Computed values

Ir in place of one Cu atom 2.1 Å below the Cu(111) surface by rev-vdW-DF2 → height of Ir above the clean surface's top atoms -2.03 Å, displacement of Ir from the lattice site 0.03 Å, distance from Ir to the nearest Cu 2.55 Å, Bader charge of Ir -0.55 e, largest displacement of a host atom 0.05 Å
substitutional Ir at the Ru site 4.3 Å below the Al-terminated RuAl(100) surface by rev-vdW-DF2 (remark: run without spin, though it may be magnetic) → height of Ir above the clean surface's top atoms -4.30 Å, displacement of Ir from the lattice site 0.01 Å, distance from Ir to the nearest Al 2.60 Å, distance from Ir to the nearest Ru 2.98 Å, Bader charge of Ir -2.43 e, largest displacement of a host atom 0.02 Å
Al/Ni-terminated NiAl(110) with one Ni atom 0.2 Å below the surface replaced by Ir by rev-vdW-DF2 → height of Ir above the clean surface's top atoms -0.14 Å, displacement of Ir from the lattice site 0.06 Å, distance from Ir to the nearest Al 2.47 Å, distance from Ir to the nearest Ni 2.88 Å, Bader charge of Ir -2.79 e, largest displacement of a host atom 0.06 Å